{"formula": "InAlTeO6", "sg": "P-31c", "xc": "r²SCAN+rVV10", "electron effective mass m* [mₑ]": 0.31}
{"formula": "HP1-SiS2", "sg": "P21/c", "xc": "r²SCAN, without spin-orbit coupling, over all directions", "electron effective mass m* [mₑ]": 0.76}